Computed values

gallium nitride GaN, germanium substituting for gallium neighboring interstitial fluorine, charge +1, spin 1/2, about C1 symmetry, nucleus: F with 1 Ga at 1.87 Å, part of the defect, 2.15 Å from the atom with the most spin / DFT-HSE06 (remark: this charge is never the stable one; in a test radical the isotropic part was over 25% off the all-electron value) / isotropic ¹⁹F hyperfine coupling a 325 MHz / axial ¹⁹F hyperfine coupling b (A∥ = a + 2b) 132 MHz